compound & space group & method & remark & E_mix (ref. Ba3Y4O9 and Ba3La4O9, both R3) [meV per atom] \\
\hline
Y3LaBa3O9 & R3, #146 & mBEEF & doubtful: it includes the strain energy of another functional's geometry & 2.193 \\
Y2La2Ba3O9 & R3, #146 & SCAN & doubtful: it includes the strain energy of another functional's geometry & -5.588 \\